{"compound": "BaAuGa2Al", "space_group": "I-4m2", "method": "GGA-PBEsol", "second-order elastic constant C33 [GPa]": 97.36, "second-order elastic constant C44 [GPa]": 29.06, "isotropic Poisson ratio (VRH)": 0.303, "polycrystalline P-wave velocity [km/s]": 3.684, "polycrystalline transverse sound velocity [km/s]": 1.960, "θD from elastic constants [K]": 233.6}
{"compound": "K2TeI4", "space_group": "I4/mmm", "method": "DFT-LDA", "second-order elastic constant C33 [GPa]": 20.63, "second-order elastic constant C44 [GPa]": 4.15, "isotropic Poisson ratio (VRH)": 0.296, "polycrystalline P-wave velocity [km/s]": 2.306, "polycrystalline transverse sound velocity [km/s]": 1.242, "θD from elastic constants [K]": 120.7}
{"compound": "ordered GaP0.6As0.4", "space_group": "I-4m2", "method": "GGA-PBEsol", "second-order elastic constant C33 [GPa]": 124.0, "second-order elastic constant C44 [GPa]": 62.25, "isotropic Poisson ratio (VRH)": 0.242, "theoretical Vickers hardness (Hv, empirical model) [GPa]": 7.399, "polycrystalline P-wave velocity [km/s]": 5.557, "polycrystalline transverse sound velocity [km/s]": 3.243}
{"compound": "BaCu4P2", "space_group": "R-3m", "method": "GGA-PBEsol", "second-order elastic constant C33 [GPa]": 158.1, "second-order elastic constant C44 [GPa]": 34.68, "isotropic Poisson ratio (VRH)": 0.369, "polycrystalline P-wave velocity [km/s]": 4.535, "polycrystalline transverse sound velocity [km/s]": 2.066, "θD from elastic constants [K]": 274.6}
{"compound": "Rb3LaCl6", "space_group": "R-3", "method": "HISS", "second-order elastic constant C33 [GPa]": 16.00, "second-order elastic constant C44 [GPa]": 5.92, "isotropic Poisson ratio (VRH)": 0.327, "polycrystalline P-wave velocity [km/s]": 2.804, "polycrystalline transverse sound velocity [km/s]": 1.422, "θD from elastic constants [K]": 140.5}
{"compound": "IrAgCu3", "space_group": "Cm", "method": "GGA-PBEsol", "remark": "doubtful: it relaxed to a cell whose proportions differ from the given one's by over 8%", "second-order elastic constant C33 [GPa]": 293.4, "second-order elastic constant C44 [GPa]": 50.54, "isotropic Poisson ratio (VRH)": 0.332, "polycrystalline P-wave velocity [km/s]": 4.783, "polycrystalline transverse sound velocity [km/s]": 2.399, "θD from elastic constants [K]": 339.8}
{"compound": "Pt3Ni3Ge2Si", "space_group": "P-62m", "method": "GGA-PBEsol", "second-order elastic constant C33 [GPa]": 250.8, "second-order elastic constant C44 [GPa]": 87.44, "isotropic Poisson ratio (VRH)": 0.371, "polycrystalline P-wave velocity [km/s]": 4.713, "polycrystalline transverse sound velocity [km/s]": 2.136, "θD from elastic constants [K]": 304.4}
{"compound": "KLi2P", "space_group": "R3m", "method": "GGA-PBEsol", "second-order elastic constant C33 [GPa]": 47.68, "second-order elastic constant C44 [GPa]": 2.71, "isotropic Poisson ratio (VRH)": 0.273}